DFT results

Q: What does r2SCAN give for NiCu₂Ag₂ [Cm]?
A: The density is 9.842 g/cm³, the ⟨d_NN⟩ is 2.583 Å, the a is 8.375 Å, the cell parameter along the b axis is 3.798 Å, the c is 5.871 Å and the conventional-cell β is 133.5 °.

Q: What does HSE06 give for MgCd₃S₄ [P-43m] (under biaxial strain of -2.4% in the (001) plane)?
A: The density is 4.175 g/cm³, the ⟨d_NN⟩ is 2.480 Å, the shortest Mg nearest-neighbour distance is 2.447 Å, the d_max from Mg to its first coordination shell is 2.447 Å and the ε_⊥ (normal to the (001) plane) is 3.291 %.

Q: What does r2SCAN+D3(BJ) give for Ca2SCl2 [R-3m]?
A: The density is 2.382 g/cm³, the ⟨d_NN⟩ is 2.752 Å, the a is 4.042 Å, the c is 27.06 Å and the mean distance between the calcium site and the 6 closest atoms is 2.790 Å.

Task: estimate the r2SCAN result for TiS [Cmcm].
Answer: density 4.477 g/cm³, ⟨d_NN⟩ 2.476 Å, a 3.265 Å, cell parameter along the b axis 5.660 Å, c 6.418 Å and mean distance between the sulfur site and the 6 closest atoms 2.476 Å
Measurements on TiS (P63/mmc) find a density of 4.46 g/cm³.

Q: What does r2SCAN+D3(BJ) give for Au₂InGaTe₄ [P1]?
A: The density is 7.394 g/cm³, the ⟨d_NN⟩ is 2.614 Å, the a is 4.391 Å, the cell parameter along the b axis is 7.665 Å, the average distance between Ga and its 5 nearest neighbours is 2.615 Å and the average distance between In and its 5 nearest neighbours is 2.896 Å.

Q: What does r2SCAN+D3(BJ) give for MgIn₂SnO₆ [P-3m1]?
A: The density is 6.145 g/cm³, the ⟨d_NN⟩ is 2.069 Å, the a is 3.373 Å, the c is 12.85 Å and the mean distance between the indium site and the 4 closest atoms is 2.048 Å.

Task: estimate the r2SCAN result for iron thiogallate [P-42m] (remark: not the ground state).
Answer: density 3.670 g/cm³, ⟨d_NN⟩ 2.297 Å, a 5.170 Å, c 5.477 Å and mean distance between the sulfur site and the 3 closest atoms 2.303 Å

Q: What does r2SCAN give for SrMg₂ZnGa [I4mm]?
A: The density is 3.740 g/cm³, the ⟨d_NN⟩ is 2.809 Å, the a is 4.544 Å, the c is 11.67 Å and the mean distance between the zinc site and the 5 closest atoms is 2.767 Å.

Q: What does r2SCAN+rVV10 give for PbMgSe2 [R3m]?
A: The density is 5.631 g/cm³, the ⟨d_NN⟩ is 2.651 Å, the a is 4.155 Å, the c is 23.04 Å and the mean distance between the magnesium site and the 3 closest atoms is 2.576 Å.

Q: What does HSE06 give for Ca₃SiS [Imma]?
A: The density is 2.106 g/cm³, the ⟨d_NN⟩ is 2.777 Å, the a is 7.271 Å, the cell parameter along the b axis is 10.77 Å, the c is 7.266 Å and the average distance between S and its 6 nearest neighbours is 2.751 Å.

Task: estimate the r2SCAN result for LaFeNiSi₂ [I-4m2].
Answer: density 6.344 g/cm³, ⟨d_NN⟩ 2.464 Å, a 3.967 Å, c 10.30 Å and mean distance between the nickel site and the 4 closest atoms 2.293 Å

Q: What does r2SCAN give for Ga₂AlPBi₂ [I-4m2]?
A: The density is 6.150 g/cm³, the ⟨d_NN⟩ is 2.587 Å, the a is 4.262 Å, the c is 18.29 Å and the mean distance between the bismuth site and the 4 closest atoms is 2.699 Å.

Q: What does r2SCAN give for LuNi₄Al [F-43m]?
A: The density is 9.250 g/cm³, the ⟨d_NN⟩ is 2.524 Å, the a is 6.794 Å and the mean distance between the aluminum site and the 16 closest atoms is 2.846 Å.

Q: What does PBEsol give for SiGa [Amm2]?
A: The density is 4.966 g/cm³, the ⟨d_NN⟩ is 2.522 Å, the a is 2.707 Å, the cell parameter along the b axis is 10.21 Å, the c is 9.465 Å and the average first-shell bond length around the Ga site is 2.692 Å.

Q: What does HSE06 give for NaBiSTe [R3m]?
A: The density is 5.769 g/cm³, the ⟨d_NN⟩ is 2.943 Å, the a is 4.240 Å, the c is 21.72 Å and the mean distance between the sodium site and the 6 closest atoms is 3.122 Å.

Task: estimate the r2SCAN result for Ru4Zn3NiP4 [P-43m].
Answer: density 7.795 g/cm³, ⟨d_NN⟩ 2.354 Å, a 5.505 Å and mean distance between the zinc site and the 4 closest atoms 2.416 Å

Task: estimate the r2SCAN result for Pb2TiZrO6 [P4mm].
Answer: density 7.878 g/cm³, ⟨d_NN⟩ 2.062 Å, a 3.999 Å and mean distance between the zirconium site and the 6 closest atoms 2.129 Å

Task: estimate the r2SCAN result for Al₃B₂P₄Sb [R3m].
Answer: density 3.161 g/cm³, ⟨d_NN⟩ 2.184 Å, a 3.680 Å and average first-shell bond length around the P site 2.215 Å

Q: What does r2SCAN give for VPtAl [F-43m]?
A: The density is 9.042 g/cm³, the ⟨d_NN⟩ is 2.535 Å, the a is 5.853 Å and the mean distance between the vanadium site and the 4 closest atoms is 2.535 Å.

Q: What does r2SCAN give for HfZrSi₂ [Amm2]?
A: The density is 7.847 g/cm³, the ⟨d_NN⟩ is 2.575 Å, the a is 3.736 Å, the cell parameter along the b axis is 3.739 Å, the c is 9.872 Å and the mean distance between the silicon site and the 9 closest atoms is 2.697 Å.

Task: estimate the r2SCAN result for Sr₂In₂PAs [P-6m2].
Answer: density 4.944 g/cm³, ⟨d_NN⟩ 2.979 Å, a 4.712 Å, c 8.923 Å and mean distance between the indium site and the 3 closest atoms 2.720 Å

Task: estimate the PBEsol result for silicon carbide [Amm2].
Answer: density 3.129 g/cm³, ⟨d_NN⟩ 1.827 Å, a 2.907 Å, cell parameter along the b axis 6.468 Å, c 9.054 Å and mean distance between the carbon site and the 4 closest atoms 1.822 Å
As measured, SiC (2H wurtzite, P63mc) has a density of 3.2 g/cm³ (single crystal, X-ray density, X-ray diffraction).

Q: What does r2SCAN give for ZrWSi [P-62m]?
A: The density is 10.02 g/cm³, the ⟨d_NN⟩ is 2.634 Å, the a is 7.045 Å, the c is 3.507 Å and the mean distance between the tungsten site and the 4 closest atoms is 2.589 Å.

Q: What does r2SCAN give for Ba₂Cl₅ [Ibam]?
A: The density is 3.789 g/cm³, the ⟨d_NN⟩ is 3.042 Å, the a is 8.257 Å, the cell parameter along the b axis is 16.20 Å, the c is 5.922 Å and the average first-shell bond length around the Cl site is 3.413 Å.

Q: What does rVV10 give for TlIn₃H₄S₄ [P1]?
A: The density is 4.122 g/cm³, the ⟨d_NN⟩ is 1.957 Å, the a is 3.971 Å, the cell parameter along the b axis is 6.878 Å, the c is 10.72 Å and the average distance between In and its 4 nearest neighbours is 2.634 Å.

Q: What does r2SCAN give for TiGa₂Al [I-4m2]?
A: The density is 5.756 g/cm³, the ⟨d_NN⟩ is 2.661 Å, the a is 3.764 Å, the c is 8.729 Å and the mean distance between the titanium site and the 12 closest atoms is 2.808 Å.

Task: estimate the HSE06 result for Cs3TeH [Pm-3m].
Answer: density 4.205 g/cm³, ⟨d_NN⟩ 3.209 Å, a 5.927 Å and mean distance between the cesium site and the 2 closest atoms 2.964 Å

Task: estimate the PBEsol result for zinc-blende SnGe (under biaxial strain of +3% in the (001) plane).
Answer: density 5.389 g/cm³, ⟨d_NN⟩ 2.677 Å, shortest Ge nearest-neighbour distance 2.677 Å, d_max from Ge to its first coordination shell 2.677 Å and ε_⊥ (normal to the (001) plane) -2.838 %

Q: What does r2SCAN give for La₆Tl₄AlGa [C2/m]?
A: The density is 8.019 g/cm³, the ⟨d_NN⟩ is 3.351 Å, the a is 16.65 Å, the cell parameter along the b axis is 5.539 Å, the c is 9.603 Å and the conventional-cell β is 125.2 °.

Q: What does r2SCAN give for TiSi₄C₅ [Imm2]?
A: The density is 3.364 g/cm³, the ⟨d_NN⟩ is 1.897 Å, the a is 3.115 Å, the cell parameter along the b axis is 15.78 Å, the c is 4.423 Å and the mean distance between the titanium site and the 4 closest atoms is 2.025 Å.

Q: What does PBEsol give for Rb2Mg2PSb [P4mm]?
A: The density is 3.487 g/cm³, the ⟨d_NN⟩ is 3.014 Å, the a is 4.651 Å, the c is 8.194 Å and the mean distance between the rubidium site and the 13 closest atoms is 3.784 Å.

Task: estimate the r2SCAN result for cadmium silicon phosphide [I-42d].
Answer: density 3.962 g/cm³, ⟨d_NN⟩ 2.332 Å, a 5.693 Å, c 10.47 Å and average distance between Cd and its 4 nearest neighbours 2.569 Å
In experiments on it, the density is 4 g/cm³ (chalcopyrite) and a = 5.678 Å.